Calculations on SiH$_{3}$Cl(a) → SiH$_{3}$(a) + Cl(a) on Si-terminated Mo$_{3}$Si(110) predosed to a coverage of 17.0 O atoms/nm² (in-plane cell area 1.35 nm²) with r2SCAN+rVV10//rev-vdW-DF2 (remark: the same calculation in rev-vdW-DF2 missed its lab check on clean surfaces' barriers; the surface itself rearranges; the layer rearranges into a lower form than its reference; it may split as it lands; the layer has a lower arrangement that the search missed; the barrier may be too high, as the path starts above the reactants' lowest state; counts from the reactant's rearranged layer; the top may be too high, as its layer is in a higher form than the reactant's; the search may have missed a lower arrangement of the layer; may include a further rebuilding of the surface) yield an activation energy from the adsorbed reactant of 3.02 eV.

Calculations on a cadmium-on-zirconium substitution (Cd$_\text{Zr}$) in monoclinic ZrO$_{2}$ in P2$_{1}$/c (total magnetization (μB): 0 for q = 0, 1 for q = -1) with DD-r2SCAN (remark: a lower electronic state was found; one charge is never the lowest (negative U); such values missed their lab check) yield a lattice relaxation energy in charge state 0, starting from the relaxed structure of charge state -1 of 2.58 eV.

With LAK on r2SCAN geometries, we obtain for an In atom (neighbours O at 2.05, 2.06, 2.08, 2.12 and 2.57 Å; nearest metal In at 3.04 Å; 2.8 Å from the defect) at an O vacancy with one H 2.8 Å away (charge 0; as H on metal; the missing O was bonded to 1 In and 2 Ga; the metals nearest to the vacant site are Ga at 2.1 Å, In at 2.2 Å, Ga at 2.6 Å, In at 2.8 Å and Ga at 3.2 Å) in amorphous ternary oxide containing indium and gallium in a mole ratio of 1 to 5 (remark: not checked against measurements; a learned potential made the glass; the isotropic part lacks core polarization; this form is never the stable one in HSE06) an isotropic ¹¹⁵In HFCC of 561 MHz, an A$_{min}$(¹¹⁵In) (hyperfine principal value of smallest magnitude) of 536 MHz, an intermediate-magnitude principal value of the ¹¹⁵In hyperfine tensor of 540 MHz and a principal ¹¹⁵In hyperfine coupling constant of greatest magnitude of 607 MHz.

Calculations on the band of the scissor of NH2 bonded to Si (one mode per cell) at the reacting site after the step N-HfCl2(NH2)* + NH3 → N-HfCl(NH2)2* + HCl (earlier: HfCl4 binds at N-H and loses Cl as HCl, then NH3 replaces the grafted group's Cl with NH2, releasing HCl) on β-Si$_{3}$N$_{4}$(0001) with 6.0 NH$_{2}$/nm² and 6.0 NH/nm² (in-plane cell area of 1.5 nm²) with DFT-PBEsol (remark: such values missed their lab check in r2SCAN+rVV10; the product may have lower forms) yield a vibrational frequency in the harmonic approximation of 1542 cm^-1.

Calculations on the reaction SiH2CH3* → SiH(CH3)* + H* (decomposition of an adsorbed fragment; the group's H moves to a surface Ge atom that is three or more bonds from its site, and its Si atom bonds to a surface Ge atom that is two bonds from its site) at the two atoms of one dimer (Ge-SiH2CH3 and Ge-H) on otherwise unpassivated Si(001)-(2×1) with Ge in the topmost layer (A = 2.36 nm² per surface cell) with HSE06-D3(BJ)//r2SCAN+rVV10 (remark: not checked against measurements; a state with two lone dangling bonds may have a lower, spin-polarized form; the reference surface relaxed to a lower form) yield an energy change of the reaction of 0.22 eV.

With optB88-vdW on rev-vdW-DF2 geometries, we obtain for an ordered monolayer of the alcohol C12H26O (R-OH → RO* + ½ H2, R = dodecyl) on clean aluminum (111) surface (remark: not checked against measurements; a thicker slab binds a little more weakly; a small difference, which magnifies errors) a ΔE per added molecule (3.63 → 4.15 molecules/nm², ΔE < 0 favorable) of -3.3 eV and a ΔE per added molecule (4.15 → 4.84 molecules/nm², ΔE < 0 favorable) of -1.4 eV.

Calculations on the recoil ejection of Si from the surface of Si(111) surface capped with one H per outermost atom and then modified by adding HCl at an areal density of 2.6 nm⁻² (kick along the outward normal to the Si atom and not to its ligands, which has 1 Si-Si and 3 Si-Cl bonds to the surface or its ligands and lies 0.82 Å below the highest atom, 1.15 nm² cell at 0 K) with DFT-r2SCAN yield a length of its Si-Si bond to the surface or its ligands (before the kick) of 2.34 Å, a mean length of its Si-Cl bonds to the surface or its ligands (before the kick) of 2.05 Å and a pre-recoil average Bader net charge of the chlorine atoms bonded to it of -0.73 e.

With r2SCAN+rVV10, we obtain for a neutral In atom on Si's site in clean P-terminated Si(001)-2×1 (in-plane supercell area of 2.36 nm²) (remark: includes a rearrangement of the surface) a Hirshfeld charge of the In atom (in the third atomic layer (under a dimer row)) of 0.08 e.

With DFT-HSE06, we obtain for a gold-on-aluminum substitution (Au$_\text{Al}$) in Al$_{4}$Sb$_{3}$As in P$\bar{4}$3m (chemically ordered alloy) a highest thermodynamically stable charge state of 0.00 e and a lowest stable charge state of -2 e.

With DFT-HSE06, we obtain for Ag on Sb's site in stibnite Sb2S3 in Pnma (on the 4c site with 6 S neighbours at a mean 2.84 Å) a nearest-neighbour Ag–S distance, charge state -2 of 2.57 angstrom, an Ag off-site displacement, q = -2 of 0.63 angstrom, a nearest-neighbour Ag–S distance, charge state -4 of 2.46 angstrom and an Ag off-site displacement, q = -4 of 1.15 angstrom.

With BEEF-vdW on rescaled rev-vdW-DF2 geometries, we obtain for outward diffusive transport of F at the mixed Co–Si termination of CoSi$_{2}$(110) (F_sub → F_ads between lowest-energy sites, starting depth ≤ 2.15 Å, weakest-bound of 4 adatoms per cell (4.9 nm⁻²), the rest coadsorbed) (remark: not checked against measurements; metastable, as a structure with a displaced host atom lies over 1 eV lower; not the effective barrier, as the route passes a lower minimum that would trap the atom) a saddle-point energy relative to the initial site, ZPE not included of 0.50 eV.

Calculations on the reaction SnH2* → Sn* + H2(g) (elimination from an adsorbed fragment; the group's H leaves with one of its own H atoms) bridging neighbouring atoms of two dimers in one row (Ge and Ge) on otherwise H-covered Ge(001)-2×1 (2.56 nm² cell) with RPBE//r2SCAN+rVV10 (remark: not checked against measurements) yield an overall reaction energy, products separated of -0.19 eV and an energy change of reaction up to the adsorbed products of 0.21 eV.

Calculations on an In atom (bonded to 6 O at 2.06 to 2.47 Å) in amorphous ternary oxide containing indium and gallium in a mole ratio of 3 to 1 (undefected host, quenched structure no. 7) with LAK on r2SCAN geometries (remark: such values missed their lab check, which had only other elements; a learned potential made the glass) yield a quadrupole coupling constant C_Q of ¹¹⁵In of 327 MHz.

Calculations on Al(N(CH3)2)I adsorbed on Al-terminated D023-ZrAl3(110) with RPBE//rev-vdW-DF2 (remark: the same calculation in rev-vdW-DF2 missed its lab check) yield a ΔE$_{f}$ (vs. Al(s), CH$_{4}$(g), NH$_{3}$(g), HI(g), H$_{2}$(g)) of -0.07 eV.

Calculations on Al(acac)(CH3)2 adsorbed on Al/Cu-terminated η2-CuAl(001) (axes b < c < a) (acac: acetylacetonate) with r2SCAN+rVV10//rev-vdW-DF2 (remark: the same calculation in rev-vdW-DF2 missed its lab check) yield an adsorption energy E$_{ads}$ (negative = bound) of -2.38 eV and a formation energy w.r.t. Al(s) + CH$_{4}$(g) + H$_{2}$O(g) + H$_{2}$(g) of 2.99 eV.

Calculations on a surface Hf atom (bonded to 6 O, and to N of the adsorbate; 1.8 Å below the adsorbate-free surface's top heavy atom) beside the adsorbed product of the step O-Sn(NMe2)3* + H2O → O-Sn(NMe2)2(OH)* + HNMe2 (earlier: Sn(NMe2)4 binds at O-H and loses NMe2 as HNMe2) on hydroxylated ($\bar{1}$11) face of monoclinic-phase HfO$_{2}$ bearing 2.3 terminal and 2.3 bridging OH groups per square nanometer (surface concentration Γ = 0.76 nm⁻²) with HSE06 ΔSCF on r2SCAN+rVV10 geometries (remark: its lab check passed, but had no case like this; its calibration, in a metal, may not carry over; the product may have lower forms; less sure for a transition metal in a compound) yield a BE(Hf 4f7/2) relative to E$_{vac}$ of the surface prior to adsorption (single-line experimental calibration) of 21.43 eV.